DFT results

formula  case  functional  remark  result
formation of Mo* and O* from MoO* on the Mo(110) surface with C preadsorbed at an areal density of 7.1 nm⁻²  A = 1.12 nm²  rev-vdW-DF2  this method missed its lab check on clean surfaces' barriers; the surface itself rearranges; the layer rearranges into a lower form than its reference; the layer has a lower arrangement that the search missed; the layer rearranges into a higher form than its reference, and a lower one may exist; the search may have missed a lower arrangement of the layer; may include a further rebuilding of the surface; only an estimate, as no saddle converged  reverse activation barrier from the separately adsorbed products 0.93 eV
H2* → 2 H* on EtCp-precovered Ir(111) (2.5 EtCp/nm²)  A = 1.61 nm²  r2SCAN+rVV10//rev-vdW-DF2  the same calculation in rev-vdW-DF2 missed its lab check on clean surfaces' barriers; the saddle is mainly another motion than the bond's breaking  reverse activation barrier from the separately adsorbed products 1.36 eV; energy of the transition state relative to the gas-phase reactant 0.23 eV
the reaction HCOOH* → HCOO* + H* on Rh(111) precovered with 1.9 (Cp) per nm²  1.57 nm² cell  optB88-vdW//rev-vdW-DF2  the same calculation in rev-vdW-DF2 missed its lab check on clean surfaces' barriers  reverse activation barrier from the separately adsorbed products 0.99 eV
the reaction H2* → 2 H* on Ru(0001) precovered with 1.9 dmbd per nm²  1.59 nm² cell, dmbd: 2,3-dimethylbutadiene  RPBE//rev-vdW-DF2  -  reverse activation barrier from the separately adsorbed products 0.71 eV; energy of the transition state relative to the gas-phase reactant -0.14 eV
HCl_ad → Cl_ad + H_ad on MoSi2(112) (tetragonal, Si termination, preadsorbed O at 14.5 nm⁻²)  A = 1.24 nm²  rev-vdW-DF2  this method missed its lab check on clean surfaces' barriers; the surface itself rearranges; the layer rearranges into a higher form than its reference, and a lower one may exist; the layer has a lower arrangement that the search missed; may include a further rebuilding of the surface  reverse activation barrier from the separately adsorbed products 1.98 eV
reaction HCl* + O* → OH* + Cl* on Ni/Si-terminated NiSi(111) precovered with 10.4 O per nm²  A = 1.16 nm²  RPBE//rev-vdW-DF2  the surface itself rearranges; the layer rearranges into a lower form than its reference; an adsorbed state may be short-lived; the layer has a lower arrangement that the search missed; the layer rearranges into a higher form than its reference, and a lower one may exist; the search may have missed a lower arrangement of the layer; may include a further rebuilding of the surface; the top lies below the separated reactants or products  reverse activation barrier from the separately adsorbed products 1.00 eV